{"formula": "MnPd8", "sg": "I4/mmm", "case": "(100) surface, 8.2 Å film", "xc": "DFT (PBEsol)", "density of states within about 0.2 eV of the Fermi level [states/eV per atom]": 1.528, "spin polarisation near the Fermi level [%]": 4.27, "largest spin moment on one atom [μB]": 3.941}
{"formula": "rhombohedral CdSrAsI", "sg": "R-3m, No. 166", "case": "two-dimensional (2D) nanosheet, 1-layer", "xc": "DFT (PBEsol)", "remark": "doubtful: it includes the strain energy of another functional's geometry", "formation energy [eV per atom]": -1.1}
{"formula": "VMoS2TeSe", "sg": "Pm", "xc": "rev-vdW-DF2", "formation energy [eV per atom]": -0.7}
{"formula": "In3Al2AsSb4", "sg": "C2", "xc": "mBEEF", "mean electron effective mass [electron masses]": 0.05}